DFT results

Q: What does PBE+D3(BJ) give for fcc calcium in Fm-3m (-4.5% biaxial strain in the (001) plane, other dimensions held)?
A: The basal-plane resistivity scaling figure of merit (ρ_0λ) is 13.10 10⁻¹⁶ Ω m², the bulk resistivity × MFP, c direction is 14.18 10⁻¹⁶ Ω m², the ΔE vs. the undeformed cell is 21.95 meV per atom and the average in-plane normal stress (+ tensile, − compressive) is -2.057 GPa.

Task: estimate the r²SCAN result for breithauptite (nickel antimonide) (+3% uniaxial strain along [0001]).
Answer: basal-plane resistivity scaling figure of merit (ρ_0λ) 9.894 10⁻¹⁶ Ω m², bulk resistivity × MFP, c direction 10.24 10⁻¹⁶ Ω m², ΔE vs. the undeformed cell 6.663 meV per atom and axial stress under uniaxial loading (tensile positive) 4.151 GPa

Task: estimate the GGA-PBEsol result for AlCu3 in P-6m2 (on the lattice of NiCu3).
Answer: basal-plane resistivity scaling figure of merit (ρ_0λ) 9.059 10⁻¹⁶ Ω m² and bulk resistivity × MFP, c direction 8.906 10⁻¹⁶ Ω m²

Q: What does GGA-PBEsol give for hcp Sc in P63/mmc (at 3 GPa)?
A: The basal-plane resistivity scaling figure of merit (ρ_0λ) is 12.98 10⁻¹⁶ Ω m² and the bulk resistivity × MFP, c direction is 4.827 10⁻¹⁶ Ω m².